According to r2SCAN on HSE06 geometries, a hafnium–hafnium defect pair (Hf_Al–Hf_Al) in aluminium nitride (charge +1, spin 1/2, about Cs symmetry, nucleus: Al with 4 N at 1.85 to 1.90 Å, 3.24 Å from the atom with the most spin) (remark: the isotropic part lacks core polarization) has an isotropic component of the aluminum-27 hyperfine interaction of 13.4 MHz and a ²⁷Al anisotropic hyperfine constant b (A∥ = a + 2b) of 0.94 MHz.